When Ca4LaBi3O (space group P4/mmm) is calculated with r²SCAN, the formation energy is -1.6 eV/atom.
We ran PBEsol on tetragonal Sc-Fe-Co-Al compound Sc$_{3}$FeCo$_{8}$Al$_{4}$ (space group I4/mmm) and found that its formation energy is -0.5 eV/atom.